DFT results

- Ag2CdGeTe4 (I-4): r2SCAN net magnetic moment 0.00 μB per atom
- HgCu2GeTe2Se2 (C2, monoclinic): r2SCAN net magnetic moment 0.00 μB per atom
- PrP2 (praseodymium diphosphide) (P2_1/c, monoclinic): r²SCAN+rVV10 (remark: 4f moments left out) net magnetic moment 0.00 μB per atom
- ordered Sc0.5In0.5N (P-4m2, tetragonal): r2SCAN net magnetic moment 0.00 μB per atom
- GdScO3 (P63cm): r²SCANh (remark: the magnetic order is undecided) net magnetic moment 0.47 μB per atom
- KCOF3 (potassium trifluoromethoxide) (P2_1/c, monoclinic): HSE06+D3 net magnetic moment 0.00 μB per atom
- Rh2TaMg (I4/mmm, tetragonal): r2SCAN net magnetic moment 0.00 μB per atom
- MgBi4O9 (P2/c, monoclinic): HSE06 net magnetic moment 0.00 μB per atom
- MgTi3O (Cmcm): r2SCAN (remark: the magnetic order is undecided) net magnetic moment 0.00 μB per atom
- Ga2ZnAu2 (P6_3/mmc, hexagonal): r2SCAN net magnetic moment 0.00 μB per atom
- InCuTeS (Cc, monoclinic): HSE06 net magnetic moment 0.00 μB per atom
- Ba2SrTeO6 (R-3): r²SCANh net magnetic moment 0.00 μB per atom
- CdSnAs2 (P-4m2): r²SCAN+rVV10 net magnetic moment 0.00 μB per atom
- TaBi6O12 (R-3, rhombohedral): r2SCAN net magnetic moment 0.00 μB per atom
- GaSn2Bi (I-42d): r2SCAN net magnetic moment 0.00 μB per atom
- MnMg2F6 (P4_2/mnm, tetragonal): r²SCAN+U+rVV10 (remark: the magnetic order is undecided) net magnetic moment 0.56 μB per atom
- Ga3Sr4Ge (Pmm2, orthorhombic): r2SCAN net magnetic moment 0.00 μB per atom
- FeCa2O4 (Cmce, orthorhombic): r²SCAN+U (remark: the magnetic order is undecided) net magnetic moment 0.57 μB per atom
- ordered GeTe0.75Se0.25 (R3m, rhombohedral): HSEsol net magnetic moment 0.00 μB per atom
- Ta5TiC5 (C2/m, monoclinic): r2SCAN net magnetic moment 0.00 μB per atom
- Ag2SO3 (silver sulfite) (P2_1/c, monoclinic): r²SCAN+rVV10 net magnetic moment 0.00 μB per atom
- Ba5Te3I3 (C2/m, monoclinic): r2SCAN net magnetic moment 0.00 μB per atom
- SnP2S6 (R3, rhombohedral): r²SCAN+rVV10 net magnetic moment 0.00 μB per atom
- Ni5O8 (R-3m, rhombohedral): r²SCAN+U net magnetic moment 0.00 μB per atom
- Pb3CaTe4 (R-3m, rhombohedral): r²SCAN+rVV10 net magnetic moment 0.00 μB per atom
- double perovskite OsZnBa2O6: r2SCAN net magnetic moment 0.20 μB per atom
- Nd2Si2O7 (C2/m): r2SCAN (remark: 4f moments left out) net magnetic moment 0.00 μB per atom
- Ga6Zn6Ag (Immm, orthorhombic): r2SCAN net magnetic moment 0.00 μB per atom
- RbTlGeS3 (C2/m): r²SCAN+rVV10 net magnetic moment 0.00 μB per atom
- Al4HgAs4S (R3m, rhombohedral): r2SCAN net magnetic moment 0.00 μB per atom
- Ta2Sr3O8 (C2/c, monoclinic): r2SCAN net magnetic moment 0.00 μB per atom
- GeTe2 (P-3m1): optB86b-vdW net magnetic moment 0.00 μB per atom